First-principles data

HSE gives ThTa₂O₇ in C2/m, No. 12 a calculated band gap of 4.27 eV.